Simulation summary

According to r2SCAN+rVV10, monoclinic Zn2SnSb2 (911) (space group C2/m, No. 12) has a work function of 4.9 eV. According to DFT (PBEsol), hexagonal Zr2Fe3Si (space group P63/mmc, No. 194) (remark: the magnetic order is undecided) has a magnetic moment of 0.6 Bohr magnetons per atom. According to HSE06 hybrid DFT, triclinic CsRb3CaCr3Br6Cl6 (space group P1, No. 1) has a calculated band gap of 2.9 eV. At the r2SCAN meta-GGA level, triclinic Mg3TaO5 (space group P1, No. 1) shows a formation enthalpy of -2.9 eV per atom.